Simulation summary

1. rhombohedral CdCl2 [R-3m], isolated sheet, 2L: r2SCAN+D4 cleavage energy Ecl 0.2 J/m2